First-principles data

Within RPBE, fluorite CoSi$_{2}$ Σ11 (113)[1-10] STGB containing Sn substituted for Si (GB solute coverage = 1.07 atoms nm⁻²) (remark: not checked against measurements) is found to have a segregation energy from the same sort of site in bulk CoSi$_{2}$ (negative if bound) at the most stable site of -0.86 eV.